{"compound": "sapphire (Al₂O₃)", "system": "magnesium-on-aluminum substitution complexed with a silicon-on-aluminum substitution (Mg_Al–Si_Al), charge -1, spin 1/2, about C1 symmetry, nucleus: O with 3 Al at 1.79 to 1.92 Å, 2.32 Å from the atom with the most spin", "method": "PBEsol on HSE06 geometries", "remark": "this charge is never the stable one", "isotropic hyperfine parameter a for ¹⁷O [MHz]": -87.7, "¹⁷O anisotropic HFCC A_aniso (A∥ = A_iso + 2A_aniso) [MHz]": -10.2, "nuclear quadrupole coupling constant of ¹⁷O [MHz]": 2.08, "net spin within the atom's Voronoi cell [electrons]": 0.079}
{"compound": "baddeleyite (ZrO₂)", "system": "osmium-on-zirconium substitution (Os_Zr), charge +3, spin 1/2, about C1 symmetry, nucleus: O with 1 Os at 1.84 Å and 2 Zr at 2.33 to 2.34 Å, 1.84 Å from the atom with the most spin", "method": "DD-PBE0 on HSE06 geometries", "isotropic hyperfine parameter a for ¹⁷O [MHz]": -6.89, "¹⁷O anisotropic HFCC A_aniso (A∥ = A_iso + 2A_aniso) [MHz]": -18.2, "nuclear quadrupole coupling constant of ¹⁷O [MHz]": -5.91, "net spin within the atom's Voronoi cell [electrons]": 0.102}
{"compound": "monoclinic HfO₂", "space_group": "P2₁/c", "system": "yttrium-on-hafnium substitution complexed with the lithium interstitial (Y_Hf–Liᵢ), charge -1, spin 1/2, about C1 symmetry, nucleus: O with 4 Hf at 2.11 to 2.25 Å, 2.14 Å from the atom with the most spin", "method": "r²SCAN on HSE06 geometries", "remark": "this charge is never the stable one; in a test radical the isotropic part was over 25% off the all-electron value", "isotropic hyperfine parameter a for ¹⁷O [MHz]": -9.31, "¹⁷O anisotropic HFCC A_aniso (A∥ = A_iso + 2A_aniso) [MHz]": -6.91}